Calculated properties

We ran r2SCAN+rVV10 on a free-standing (001) film of 6 cation layers cut from tetragonal (P42/nmc) Hf0.5Zr0.5O2 (indexed on a 3.6 × 3.6 × 5.2 Å cell, Hf and Zr in alternate planes, with 1 × (O replaced by 2 F) on each face per 26 Å² cell) (remark: not checked against measurements; the film left that phase as it relaxed, and what it became depends on the search; the bare film is only metastable) and found that its total-energy change per oxygen atom of the bare film replaced by 2 F, with uptake of HF and release of H2O (exothermic if negative) is -2.931 eV.
When a vacuum-separated HfO2 (010) slab containing 6 cation planes and constructed from the non-centrosymmetric orthorhombic structure (space group Pca2_1) (P ∥ c, 4 H2O(ads) per face, 26 Å² cell) is calculated with PBEsol on r2SCAN+rVV10 geometries (remark: the same calculation in r2SCAN+rVV10 missed its lab check; the bare film is only metastable), the energy of adsorption on the initially bare film, per H2O (negative when energetically favoured) is -1.241 eV.
When a free-standing (001) film of 6 cation layers cut from polar orthorhombic (Pca21) ZrO2 (polar axis c, with 1 HF taken up on each face per 27 Å² cell, faces named by its polarization as cut) is calculated with r2SCAN on r2SCAN+rVV10 geometries (remark: not checked against measurements; the film left that phase as it relaxed, and what it became depends on the search; rough, as the bare film leaves this phase), the energy of adsorption on the initially bare film, per HF (negative when energetically favoured) is -2.339 eV.